Calculated properties

We ran r2SCAN+U on monoclinic BaCu2O4 (C2/m) (temperature: 300) and found that its lattice thermal conductivity in its best direction at 300 K by the Boltzmann equation in r2SCAN+U is 24.71 W/(m K), its mean lattice thermal conductivity with one isotope of each element at 300 K by the Boltzmann equation in r2SCAN+U is 10.26 W/(m K), its share of the heat-carrying phonons' scattering that is by four-phonon collisions at 300 K by the Boltzmann equation in r2SCAN+U is 10.7 %, its free path beyond which half of the heat is carried at 300 K by the Boltzmann equation in r2SCAN+U is 19.2 nm, its lattice thermal conductivity along a at 300 K by the Boltzmann equation in r2SCAN+U is 2.08 W/(m K) and its lattice thermal conductivity along b at 300 K by the Boltzmann equation in r2SCAN+U is 24.71 W/(m K).
We ran r2SCAN meta-GGA on Rb5AlO4 (Pca21) and found that its volume is 22.4 Å³ per atom.
When Tl3AsS4 (Pnma) is measured, the density is 6.2 g/cm³. When cubic Tl3AsS4 (I-43m) is calculated with r2SCAN+rVV10, the density is 6.20 g/cm³, the energy above competing phases is 45 meV/atom and the cohesive energy is 3.13 eV/atom.
We ran r2SCAN meta-GGA on the (302) surface of (SF3)(BF4) (Pnma) and found that its surface energy is 0.07 J/m².
We ran HSEsol on HgBe4Te5 (I-4) and found that its net magnetic moment is 0.00 μB per atom.
We ran DD-r2SCANH with spin-orbit coupling on BeTe (F-43m) and found that its excess of the least direct gap over the band gap by DD-r2SCANH is 1.74 eV.
When NaLiC12 (P-6m2) is calculated with r2SCAN meta-GGA, the calculated band gap is 0.00 eV.
We ran r2SCAN meta-GGA on orthorhombic RbZnIn2P3 (Ama2) and found that its volume is 26.0 Å³ per atom.
When trigonal CaCdZnSb2 (P3m1) is calculated with r2SCAN meta-GGA, the net magnetic moment is 0.00 μB per atom.
When hexagonal TmTa5B12 (P6/mmm) is calculated with r2SCAN meta-GGA, the logarithmic mean energy of the phonons that couple in r2SCAN is 28.6 meV, the London penetration depth without defects in r2SCAN is 39 nm, the coherence length without defects in r2SCAN is 313 nm, the spread of the superconducting gap over the Fermi surface in r2SCAN is 58 % and the product of λ and the phonons' mean square energy in r2SCAN is 1163 meV².
When Ta5NbC3 (P31m) is calculated with r2SCAN, intrinsic part, bands filled at 300 K, the spin Hall conductivity in r2SCAN with the spin along its own flow is 192 ħ/e S/cm and the spin Hall conductivity in r2SCAN is -1102 ħ/e S/cm.
When rhombohedral AuInO2 (R-3m) is calculated with HSE06 hybrid DFT, the calculated least direct gap is 2.52 eV and the calculated band gap with spin-orbit coupling is 0.96 eV.